First-principles data

compound	symmetry	method	result
Au₂CuLa₃	Cmmm, orthorhombic	r2SCAN	La 5d orbital occupancy per atom 2.2; lanthanum 5d band centre (filled states only, Fermi level at zero) -2.19 eV; La 4f orbital occupancy per atom 0.2; lanthanum 4f band centre (filled states only, Fermi level at zero) -1.82 eV; Cu 3d orbital occupancy per atom 9.7; copper 3d band centre (filled states only, Fermi level at zero) -2.89 eV
Zn₂Gd₂SbAsO₂	P4mm, tetragonal	r2SCAN	Sb 5s orbital occupancy per atom 1.7; occupied Sb 5s band centre relative to the VBM -9.54 eV; Sb 5p orbital occupancy per atom 4.4; occupied Sb 5p band centre relative to the VBM -2.73 eV; As 4s orbital occupancy per atom 1.7; occupied As 4s band centre relative to the VBM -11.30 eV
Au₂SrGe₂	I4/mmm, tetragonal	r2SCAN	Au 5d orbital occupancy per atom 9.7; gold 5d band centre (filled states only, Fermi level at zero) -4.99 eV; Ge 4s orbital occupancy per atom 1.6; germanium 4s band centre (filled states only, Fermi level at zero) -8.77 eV; Ge 4p orbital occupancy per atom 3.3; germanium 4p band centre (filled states only, Fermi level at zero) -3.38 eV
LaY3In4	Pmma	r2SCAN	In 5s orbital occupancy per atom 1.2; indium 5s band centre (filled states only, Fermi level at zero) -5.71 eV; In 5p orbital occupancy per atom 2.2; indium 5p band centre (filled states only, Fermi level at zero) -2.04 eV
InTa₄C₂S	P6̄m2, hexagonal	r2SCAN	C 2p orbital occupancy per atom 3.3; carbon 2p band centre (filled states only, Fermi level at zero) -5.54 eV; S 3p orbital occupancy per atom 4.5; sulfur 3p band centre (filled states only, Fermi level at zero) -6.43 eV
C₇H₁₇NO₇S	P1̄, triclinic	r2SCAN+rVV10	N 2p orbital occupancy per atom 3.6; occupied N 2p band centre relative to the VBM -6.94 eV; S 3p orbital occupancy per atom 1.4; occupied S 3p band centre relative to the VBM -5.95 eV
LaAu2Sn3	C2/m	r2SCAN	La 5d orbital occupancy per atom 2.3; lanthanum 5d band centre (filled states only, Fermi level at zero) -2.73 eV; La 4f orbital occupancy per atom 0.2; lanthanum 4f band centre (filled states only, Fermi level at zero) -1.85 eV; Au 5d orbital occupancy per atom 9.6; gold 5d band centre (filled states only, Fermi level at zero) -5.12 eV
WRu6Al5	Cmmm	r2SCAN	W 5d orbital occupancy per atom 4.5; tungsten 5d band centre (filled states only, Fermi level at zero) -3.70 eV; Ru 4d orbital occupancy per atom 7.5; ruthenium 4d band centre (filled states only, Fermi level at zero) -2.36 eV; Al 3p orbital occupancy per atom 2.0; aluminum 3p band centre (filled states only, Fermi level at zero) -3.71 eV
lomonosovite (Na₅Ti₂Si₂O₁₃P)	-	r2SCAN	O 2p orbital occupancy per atom 5.1; occupied O 2p band centre relative to the VBM -2.69 eV
UNiSrS₄	P2₁/m, monoclinic	r2SCAN	Ni 3d orbital occupancy per atom 8.7; nickel 3d band centre (filled states only, Fermi level at zero) -2.02 eV; U 6d orbital occupancy per atom 2.5; U 5f orbital occupancy per atom 2.9; uranium 5f band centre (filled states only, Fermi level at zero) -0.86 eV; S 3p orbital occupancy per atom 4.7
In₃La₂Ca	P3̄m1, trigonal	r2SCAN	La 5d orbital occupancy per atom 2.3; lanthanum 5d band centre (filled states only, Fermi level at zero) -1.94 eV; La 4f orbital occupancy per atom 0.1; lanthanum 4f band centre (filled states only, Fermi level at zero) -0.94 eV; In 5s orbital occupancy per atom 1.3; indium 5s band centre (filled states only, Fermi level at zero) -5.41 eV
Ti3Fe2Cu	P4/mmm	r2SCAN	Ti 3d orbital occupancy per atom 2.9; titanium 3d band centre (filled states only, Fermi level at zero) -1.97 eV; Fe 3d orbital occupancy per atom 6.9; iron 3d band centre (filled states only, Fermi level at zero) -1.96 eV; Cu 3d orbital occupancy per atom 9.6; copper 3d band centre (filled states only, Fermi level at zero) -3.50 eV
InCu₂Y₂	P4/mbm, tetragonal	r2SCAN	In 5p orbital occupancy per atom 2.6; indium 5p band centre (filled states only, Fermi level at zero) -2.09 eV
Zr₂Sc₃MgN₆	C2/m, monoclinic	r2SCAN	Sc 3d orbital occupancy per atom 1.5; scandium 3d band centre (filled states only, Fermi level at zero) -3.93 eV; Zr 4d orbital occupancy per atom 2.2; zirconium 4d band centre (filled states only, Fermi level at zero) -4.52 eV; N 2p orbital occupancy per atom 4.3; nitrogen 2p band centre (filled states only, Fermi level at zero) -4.07 eV
C₁₂H₁₂N₂S₂	P2₁, monoclinic	r2SCAN+rVV10	S 3p orbital occupancy per atom 3.7; occupied S 3p band centre relative to the VBM -3.27 eV
WGd₂O₆	P2₁2₁2₁, orthorhombic	r2SCAN	Gd 5d orbital occupancy per atom 1.1; occupied Gd 5d band centre relative to the VBM -2.65 eV; Gd 4f orbital occupancy per atom 7.1; occupied Gd 4f band centre relative to the VBM -2.10 eV; W 5d orbital occupancy per atom 3.0; occupied W 5d band centre relative to the VBM -4.15 eV
Rb2Zn2O3	C2/m	r2SCAN	Rb 4p orbital occupancy per atom 5.9; occupied Rb 4p band centre relative to the VBM -10.59 eV; Zn 3d orbital occupancy per atom 9.9; occupied Zn 3d band centre relative to the VBM -5.03 eV; O 2p orbital occupancy per atom 5.4; occupied O 2p band centre relative to the VBM -2.01 eV
In₃AgLa₆	P2₁/m, monoclinic	r2SCAN	In 5s orbital occupancy per atom 1.2; indium 5s band centre (filled states only, Fermi level at zero) -5.34 eV; In 5p orbital occupancy per atom 2.0; indium 5p band centre (filled states only, Fermi level at zero) -1.44 eV
C18H18N4O4	P-1	r2SCAN+rVV10	C 2p orbital occupancy per atom 2.8; occupied C 2p band centre relative to the VBM -4.35 eV; H 1s orbital occupancy per atom 0.7; occupied H 1s band centre relative to the VBM -4.92 eV; O 2p orbital occupancy per atom 4.4; occupied O 2p band centre relative to the VBM -3.21 eV
NpU₃Rb₃S₈	R3̄m, rhombohedral	r2SCAN+rVV10	Np 5f orbital occupancy per atom 4.1; neptunium 5f band centre (filled states only, Fermi level at zero) -1.15 eV; S 3p orbital occupancy per atom 4.7; sulfur 3p band centre (filled states only, Fermi level at zero) -3.73 eV
C₄H₂N₅NaO	P2₁/c, monoclinic	r2SCAN+rVV10	C 2p orbital occupancy per atom 2.6; occupied C 2p band centre relative to the VBM -4.87 eV; O 2p orbital occupancy per atom 5.1; occupied O 2p band centre relative to the VBM -2.53 eV; N 2p orbital occupancy per atom 3.4; occupied N 2p band centre relative to the VBM -2.71 eV
ZnTl₂CsBr₅	I4/mcm, tetragonal	r2SCAN+rVV10	Cs 5p orbital occupancy per atom 6.0; occupied Cs 5p band centre relative to the VBM -6.80 eV; Tl 6s orbital occupancy per atom 1.9; occupied Tl 6s band centre relative to the VBM -3.45 eV; Tl 6p orbital occupancy per atom 0.8; Zn 3d orbital occupancy per atom 10
Ti₄Y₂Si₃N₃	C2/c, monoclinic	r2SCAN	N 2p orbital occupancy per atom 4.1; nitrogen 2p band centre (filled states only, Fermi level at zero) -5.06 eV
SrEuZrTiO6	F-43m	r2SCAN	Eu 5d orbital occupancy per atom 0.8; europium 5d band centre (filled states only, Fermi level at zero) -5.33 eV; Eu 4f orbital occupancy per atom 6.9; europium 4f band centre (filled states only, Fermi level at zero) -0.16 eV; Zr 4d orbital occupancy per atom 1.8; zirconium 4d band centre (filled states only, Fermi level at zero) -6.11 eV
TbPt4In	F-43m	r2SCAN	In 5p orbital occupancy per atom 1.9; indium 5p band centre (filled states only, Fermi level at zero) -4.25 eV
CsMnC₂O₆	P1̄, triclinic	r2SCAN+U	O 2p orbital occupancy per atom 4.8; occupied O 2p band centre relative to the VBM -3.67 eV
Cr₅FrSe₈	C2/m, monoclinic	r2SCAN	Cr 3d orbital occupancy per atom 4.7; occupied Cr 3d band centre relative to the VBM -2.28 eV; Se 4p orbital occupancy per atom 4.7; occupied Se 4p band centre relative to the VBM -2.92 eV
Rh₆VGe	P4/mmm, tetragonal	r2SCAN	V 3d orbital occupancy per atom 3.7; vanadium 3d band centre (filled states only, Fermi level at zero) -2.38 eV; Rh 4d orbital occupancy per atom 8.2; rhodium 4d band centre (filled states only, Fermi level at zero) -3.00 eV; Ge 4s orbital occupancy per atom 1.4; germanium 4s band centre (filled states only, Fermi level at zero) -9.31 eV
Ga7Sn6	R-3m	r2SCAN	Ga 4s orbital occupancy per atom 1.3; gallium 4s band centre (filled states only, Fermi level at zero) -5.34 eV; Ga 4p orbital occupancy per atom 1.8; gallium 4p band centre (filled states only, Fermi level at zero) -4.53 eV; Sn 5s orbital occupancy per atom 1.6; tin 5s band centre (filled states only, Fermi level at zero) -6.38 eV
CaAg3In2	P63/mmc	r2SCAN	Ag 4d orbital occupancy per atom 9.8; silver 4d band centre (filled states only, Fermi level at zero) -5.22 eV; In 5s orbital occupancy per atom 1.5; indium 5s band centre (filled states only, Fermi level at zero) -5.50 eV; In 5p orbital occupancy per atom 2.5; indium 5p band centre (filled states only, Fermi level at zero) -2.78 eV
ScBa₂As₂	Ibam, orthorhombic	r2SCAN+rVV10	Ba 5p orbital occupancy per atom 6.0; barium 5p band centre (filled states only, Fermi level at zero) -14.65 eV; Sc 3d orbital occupancy per atom 2.0; As 4s orbital occupancy per atom 1.7; arsenic 4s band centre (filled states only, Fermi level at zero) -10.85 eV; As 4p orbital occupancy per atom 4.6
C13H9N2O3ReS	P-1	r2SCAN+rVV10	N 2p orbital occupancy per atom 3.4; occupied N 2p band centre relative to the VBM -5.65 eV; H 1s orbital occupancy per atom 0.6; occupied H 1s band centre relative to the VBM -6.47 eV; Re 5d orbital occupancy per atom 5.7; occupied Re 5d band centre relative to the VBM -2.74 eV